Calculated properties

At the DFT-HSE06 level, BaSi3P2S4 in P21 shows a calculated min. direct gap of 2.50 eV.
According to PBE0, magnesium metaborate in P21/c, no. 14 has a calculated min. direct gap of 8.10 eV, a density of 2.79 g/cc and a ΔE vs. competing phases of 59 meV per atom.